First-principles data

We ran HSE06-D3(BJ)//r²SCAN+rVV10 on the reaction Zr(NMe2)3* + F* + Ga(NMe2)3(g) → Zr(NMe2)4* + GaF(NMe2)2(g) at the added Zr atom (originally bonded to 6 F) on β-ZrF4(100) with one added ZrF4 unit (1.54 nm² cell) (remark: not checked against measurements; a state may be metastable) and found that its reaction energy of the ligand's uptake is 0.95 eV.